Computed values

According to DFT-r2SCAN, Ta3Nb2WC6 (P-62m) has a D(E) averaged from about 0.4 eV below to about 0.4 eV above E_F of 0.677 states/eV per atom and a formation energy referenced to the P-6m2 phases of TaNbC2 and TaWC2 of 16.02 meV/atom.
At the DFT-PBEsol level, phosphorus at the sulfur position (P_S) in ZrSiS (Cmme, No. 67) (+1.6% biaxial strain in the (110) plane, 1/8 doping) shows an a-axis length of 4.952 Å, a b-axis length of 5.050 Å, a lattice constant c of 8.170 Å, a mean dopant-site bond length (CN = 5) of 2.686 Å and a volume change per atom of 0.122 %.
At the PBE0 level, ordered Sc0.5In0.5N (110) (P4/mmm, No. 123) (11.4 Å slab) shows an electron affinity χ of 2.85 eV.
At the DFT-r2SCAN level, mercury at the aluminum position (Hg_Al) in zinc-blende AlP (substitution level 1/27) (remark: doubtful: it includes the strain energy of another functional's geometry) shows a substitutional energy of 2.89 eV.
According to DFT-PBEsol, ordered CdTe0.5S0.5 (Cm, No. 8) has a mass density of 5.477 g cm⁻³, a mean nearest-neighbor separation of 2.597 Å, an a-axis length of 7.546 Å, a b-axis length of 13.03 Å, a lattice constant c of 7.113 Å and a β (conventional cell) of 90.01 deg.
According to optB86b-vdW, a neutral platinum self-interstitial (Pt_i) in SnPt2S6 (P-3m1, No. 164) (pure-element reservoirs, 36-atom supercell) (remark: doubtful: it includes the strain energy of another functional's geometry) has a defect formation energy of 1.39 eV.
At the RPBE level, neutral antisite titanium on the nickel sublattice (Ti_Ni) in NiTi2 (Fm-3m, No. 225) (24-atom simulation cell, Ni-rich chemical potentials) (remark: doubtful: it includes the strain energy of another functional's geometry) shows a defect formation energy of 2.69 eV.
At the DFT-PBEsol level, anti-CdI2-type Ti2O (P-3m1) (remark: doubtful: it includes the strain energy of another functional's geometry) shows an E_form of -1.92 eV/atom.
According to HSEsol, a sheet of MoSeTe (P63mc) (3 layers) has a theoretical E_g of 0.50 eV.
At the DFT-PBEsol level, a neutral vacant yttrium site (Va_Y) in C15 YIr2 (Fd-3m, No. 227) (24-atom simulation cell) (remark: doubtful: the average over energy may be far from the value at the Fermi level itself, and can even change the other way) shows a D(E) averaged from about 0.4 eV below to about 0.4 eV above E_F of 0.765 states/eV per atom.
At the DFT-PBEsol level, TiWNi4 (100) (C2/m, No. 12) (3.9 Å slab) shows a surface energy γ of 2.90 J/m2.
According to DFT (LDA), AgPdAl2 (Fm-3m, No. 225) has a D(E) averaged from about 0.2 eV below to about 0.2 eV above E_F of 0.212 states/eV per atom and an avg. Fermi velocity v_F of 12.43 10⁵ m/s.
At the DFT-PBEsol level, ordered Sn0.25Si0.75C (P3m1, No. 156) shows an average volume per atom of 11.7 Å³ per atom.
At the revPBE+D3(BJ) level, a sheet of In3GaSe4 (Pm) (1 layer) (remark: doubtful) shows an electron affinity χ of 4.31 eV.
At the DFT-r2SCAN level, Au3In (Fmmm, No. 69) shows a D(E) averaged from about 0.4 eV below to about 0.4 eV above E_F of 0.266 states/eV per atom.
At the DFT-PBEsol level, a (111) film of Cu3Ni (approx. thickness 8 Å, Co instead of the outermost Cu) (remark: doubtful) shows a D(E) averaged from about 0.2 eV below to about 0.2 eV above E_F of 1.306 states/eV per atom.
At the PET-MAD-S 1.6 (machine-learned potential) level, ordered Zr0.4Ti0.6N (C2/m, No. 12) shows an E_form of -1.93 eV/atom.
According to DFT-HSE06, silicon at the gallium position (Si_Ga) (next to 1 As and 3 P) in CuPt-ordered GaP0.5As0.5 (25% Si-doped) has a theoretical energy gap between occupied and unoccupied states of 0.000 eV.
At the DFT-r2SCAN level, platinum at the nickel position (Pt_Ni) in CaNiZnP2 (I-4m2, No. 119) (substitution level 1/5) shows a D(E) averaged from about 0.4 eV below to about 0.4 eV above E_F of 0.361 states/eV per atom.
According to DFT-PBEsol, lead at the aluminum position (Pb_Al) in AlBSb2 (R3m, No. 160) (substitution level 1/7) has an a-axis length of 4.012 Å, a lattice constant c of 20.56 Å, a mean dopant-site bond length (CN = 4) of 2.820 Å and a volume change per atom of 1.850 %.
According to PET-MAD-S 1.6 (machine-learned potential), PbCdSeTe (11-20) (R3m, No. 160) (6.5 Å slab) has a surface energy γ of 0.25 J/m2.
At the PET-MAD-S 1.6 (machine-learned potential) level, L10 AuCu (110) (P4/mmm, No. 123) (16.0 Å slab) shows a surface energy γ of 1.31 J/m2.
At the DFT-PBE level, lead at the copper position (Pb_Cu) (site 2 of 2) in Cu2ZnSnS4 (I-4, No. 82) (substitution level 1/8) shows a substitutional energy of 1.38 eV.
At the DFT-PBE level, fcc Ir (001) (7.7 Å slab) shows a D(E) averaged from about 0.2 eV below to about 0.2 eV above E_F of 1.538 states/eV per atom.
According to DFT-PBE, NbRuSb half-Heusler has an average volume per atom of 19.8 Å³ per atom.
According to DFT-PBE, the (010) surface of AuAl (P21/m) (5.2 Å film) has a D(E) averaged from about 0.4 eV below to about 0.4 eV above E_F of 0.319 states/eV per atom.
At the DFT-PBEsol level, In substituting for Al in CoCuAl (F-43m) (1 in 8) (remark: doubtful) shows a D(E) averaged from about 0.4 eV below to about 0.4 eV above E_F of 1.098 states/eV per atom, a spin polarization ratio near the Fermi energy of -2.04 %, a net spin magnetic moment per cell of 0.209 μ_B and a max. atomic spin moment m_s of 0.598 μ_B.
According to DFT-PBEsol, β-Si3N4 (0001) (4.4 Å slab) has an electron affinity χ of 4.60 eV. Experimentally, Si3N4 (amorphous) has an electron affinity of 2.1 eV.
At the LAK level, a neutral gallium self-interstitial (Ga_i) in lacunar spinel GaNb4Se8 (26-atom simulation cell) shows a D(E) averaged from about 0.4 eV below to about 0.4 eV above E_F of 0.313 states/eV per atom.
At the DFT-PBE level, LaScO3 (P21/m, No. 11) shows an average distance from Sc to its 7 nearest neighbors of 2.382 Å.
At the HSEsol level, B2AsSb (11-20) (P3m1, No. 156) (5.3 Å slab) (remark: doubtful: the step to a band edge, which was taken from another method's bands, may not hold here) shows an electron affinity χ of 5.25 eV.
According to r²SCAN+D3(BJ), phosphorus at the oxygen position (P_O) (site 3 of 3) in ordered Mg0.6Zn0.4O (R-3m, No. 166) (substitution level 1/20) has a theoretical largest spacing between adjacent energy levels near the Fermi level of 1.770 eV and a theoretical energy gap between occupied and unoccupied states of 0.000 eV.